First-principles data

[r2SCAN+rVV10] C₉H₂₁Cl₂N₃OPt (space group P1̄, no. 2): electrons per atom (filled shells, C 2p) = 2.9, band centre from the valence band top (filled shells, C 2p) = -5.48 eV, electrons per atom (filled shells, O 2p) = 4.7, band centre from the valence band top (filled shells, O 2p) = -3.61 eV, electrons per atom (filled shells, Cl 3p) = 5.5, band centre from the valence band top (filled shells, Cl 3p) = -2.64 eV
[r2SCAN meta-GGA] Pt₄Sr₂YZn₃ (space group P4̄m2, no. 115): electrons per atom (filled shells, Y 4d) = 2.3, band centre from the Fermi level (filled shells, Y 4d) = -2.80 eV, electrons per atom (filled shells, Pt 5d) = 9.3, band centre from the Fermi level (filled shells, Pt 5d) = -3.17 eV, electrons per atom (filled shells, Zn 3d) = 10, band centre from the Fermi level (filled shells, Zn 3d) = -7.26 eV
[r2SCAN+rVV10] AlAsSe₃ (space group C2/m, no. 12): electrons per atom (filled shells, Al 3p) = 1.7, electrons per atom (filled shells, As 4s) = 1.8, band centre from the valence band top (filled shells, As 4s) = -10.70 eV, electrons per atom (filled shells, As 4p) = 2.9, electrons per atom (filled shells, Se 4p) = 4.4, band centre from the valence band top (filled shells, Se 4p) = -2.61 eV
[r2SCAN meta-GGA] GePd₅Y (space group P4/mmm, no. 123): electrons per atom (filled shells, Ge 4p) = 2.7, band centre from the Fermi level (filled shells, Ge 4p) = -4.03 eV